SrPu2O8 in C2/m; r²SCAN; electron effective mass along [010]: 1.4 m_0
C6H4N3NaO3S in P21/c; r2SCAN+rVV10; m_e* (⊥ ab): 3.3 m_0; electron effective mass along [010]: 6.3 m_0; m_e* along a: 48 m_0